At the r²SCAN level, L10 TiAl(111) with one adsorbed Cl atom per cell (periodic surface cell of 111 Å²) shows a mean Al-Cl bond length between added atoms and the substrate of 2.70 Å and a mean Ti-Cl bond length between added atoms and the substrate of 2.45 Å.
According to r²SCAN, CsCl-type NiAl(110) with one adsorbed Cl atom per cell (93 Å² surface cell) has a mean Al-Cl bond length between added atoms and the substrate of 2.32 Å and a mean Ni-Cl bond length between added atoms and the substrate of 2.45 Å.
According to r²SCAN, the Al termination of θ-CuAl₂(110) at an adsorbate coverage of one Cl atom per simulation cell (cut with its top layer 1.35 Å above the next (Al) layer, termination variant 1, 163 Å² surface cell) has a mean Al-Cl bond length between added atoms and the substrate of 2.35 Å.